crystal & symmetry & functional & calculated least direct gap [eV] \\
\hline
Sr₃CrO₅ (strontium chromium oxide) & I4/mcm, no. 140 & r²SCAN+U & 1.98 \\